Ga4SbP3 [P-43m]; DFT-PBE (remark: doubtful: it includes the strain energy of another functional's geometry); energy of mixing from GaSb and GaP in the F-43m structure: 54.21 meV/atom
Ga4PSb3 [P-43m, No. 215]; DFT-PBE (remark: doubtful: it includes the strain energy of another functional's geometry); energy of mixing from GaSb and GaP in the F-43m structure: 45.13 meV/atom